Computed values

- a-GaZnO (Ga:Zn = 1:1), O atom (bonded to 2 Ga and 1 Zn; 3.55 Å from the defect) at interstitial H (charge -1; as a hydroxyl; nearest metals Zn at 2.2 Å, Ga at 2.5 Å, Zn at 2.5 Å, Zn at 2.7 Å and Ga at 3.0 Å): HSE06 on r2SCAN geometries (remark: such values missed their lab check; a learned potential made the glass; metals trap two of the electrons) C_Q (e²qQ/h) of ¹⁷O 5.62 MHz
- TiN(111), with a full layer of O in the places of the next N, and H on one O in three, band of the O-H stretch of OH bonded to three Ti (3 modes per cell) at the reacting site before the step O-H* + MoO2Cl2 → O-MoO2Cl* + HCl, 0.9 nm² cell: r2SCAN+rVV10 (remark: not checked against measurements; an idealized termination) integrated IR absorption intensity per cell, polarised along the surface normal 130 km/mol
- RuH$_2$(PF$_3$)$_4$ + HCl → RuHCl(PF$_3$)$_4$ + H$_2$ protolysis transition state in the gas phase, singlet path: ωB97X-V hydrogen–hydrogen separation in the developing bond 1.99 Å, forming-bond H-H bond order (Mayer) 0.02
- anatase TiO$_2$(001) hydroxylated to 4.7 terminal OH groups/nm², C atom (bonded to 3 H and N; 5.4 Å above the adsorbate-free surface's top heavy atom; one of 4 alike) of intact adsorbed HfCp(NMe2)3, coverage 0.78 per nm²: HSE06 ΔSCF on r2SCAN+rVV10 geometries (remark: not checked against measurements; the real surface's full reconstruction is left out; at best metastable, as a reacted form is lower) C 1s BE shift with respect to C attached to 3 H and one N in the free CpHf(NMe2)3 molecule 0.52 eV